DFT results

the reaction Cu(hfac)* → Cu* + hfac* on Al-terminated θ-CuAl2(001), hfac: hexafluoroacetylacetonate by rev-vdW-DF2 (remark: the surface itself rearranges; an earlier saddle may be higher) → d(Cu–F) at the transition state for the bond being cleaved 2.71 Å, imaginary frequency of the transition state (magnitude, rigid slab) 37 cm⁻¹, q_ads(TS), net Bader charge -4.61 e, ZPVE correction to the forward barrier height -0.03 eV